Computed values

At the PBEsol level, AuIn2Ga [R3m] (remark: without LO-TO splitting) shows a highest optical phonon frequency at Γ of 137 1/cm.
According to N12-SX, Ga5 In3 Sb8 [P3m1] has a calculated E_g^dir of 0.201 eV.
At the r²SCAN level, MgSbSe2I [C2/m] (+1.6% uniaxial strain along [100]) shows a static dielectric constant κ of 21.9.
According to PET-MAD-S 1.6 (machine-learned potential), S4 Sc3 [I4/mmm] (+1.6% biaxial strain parallel to (100)) has an E_strain of 6.201 meV atom⁻¹ and an average in-plane stress (σ_xx + σ_yy)/2 (tensile > 0) of 3.016 GPa.